YGaO2S (P4mm) | r²SCAN | V/N 15.5 Å³/atom